CuPd4Sb2 in P4/mmm by r2SCAN → real part of the dielectric function at 633 nm -5.1, imaginary part of the dielectric function at 633 nm 6.4
barium pyrovanadate (Ba2V2O7) in P-1 by r2SCAN → elastic tensor component C44 22.0 GPa, elastic tensor component C55 17.5 GPa, elastic tensor component C66 10.5 GPa, elastic tensor component C14 5.8 GPa, elastic tensor component C15 -3.1 GPa, elastic tensor component C16 -0.8 GPa
AlAu2Ca2 in C2/m by r2SCAN → average volume per atom 23.4 Å3/atom
RhPS in Pca21 by r2SCAN + spin-orbit coupling → spin-orbit-induced spin splitting in the valence band 38 meV, conduction-band spin splitting 26 meV